Simulation summary

1. Hf2TiC3 (space group I4/mmm, no. 139): r2SCAN formation energy -1.06 eV per atom
2. MoAl7 (space group P2/m, no. 10): r2SCAN ⟨dNN⟩ (Mo site, 12-fold coordination) 2.785 Å
3. β-bismuth(III) oxide: r2SCAN static dielectric constant ε0 34.2; vs expt.: Bi2O3 (P21/c): static permittivity 18.2 (298 K, at 2 MHz)
4. indium monosulfide (space group Pnnm, no. 58), -4.5% biaxial strain in the (010) plane, other dimensions held: PBEsol lowest Γ-point phonon frequency excluding acoustic modes (imaginary reported as negative) 37.52 cm^-1, mean electronic dielectric constant ε∞ 12.31, polarization-averaged long-wavelength refractive index 3.508
5. cobalt digermanide (space group Cmce, no. 64), -1.5% biaxial strain in the (100) plane: r2SCAN near-Fermi-level density of states (DOS, window half-width ≈ 0.4 eV) 0.367 states/eV per atom, energy difference ΔE with respect to the unstrained lattice 5.893 meV per atom, average in-plane stress (σxx + σyy)/2 (tensile > 0) -4.568 GPa
6. cuprous chromite (space group Cmcm, no. 63), -3% uniaxial strain along [100]: PET-OMat-S (machine-learned potential) (remark: doubtful) energy difference ΔE with respect to the unstrained lattice 6.371 meV per atom, σ (uniaxial, tension positive) -5.836 GPa
7. AuPS2 (space group Cm, no. 8), +0.8% uniaxial strain along [001]: rVV10 computed min. direct gap 0.479 eV
8. TiMoAl (space group P6_3/mmc, no. 194): PET-MAD-S 1.6 (machine-learned potential) formation energy -0.29 eV per atom
9. NbIr2Cu (space group P4/mmm, no. 123): MS2 near-Fermi-level density of states (DOS, window half-width ≈ 0.2 eV) 0.244 states/eV per atom, Fermi-surface average of vF 5.156 10⁵ m/s
10. Rh2Cu3 (space group I4/mmm), at 16 GPa: r2SCAN volumetric change -6.726 %
11. In2Al5Sb7 (space group R3m, no. 160): MACE-MPA-0 (machine-learned potential) shear modulus (VRH average) 21.86 GPa, VRH Young's modulus 56.83 GPa, elastic constant C11 80.96 GPa, elastic constant C12 32.03 GPa, elastic constant C13 27.68 GPa, elastic constant C33 89.41 GPa
12. RuAl5 (space group P-3m1, no. 164): OFR2 near-Fermi-level density of states (DOS, window half-width ≈ 0.2 eV) 0.460 states/eV per atom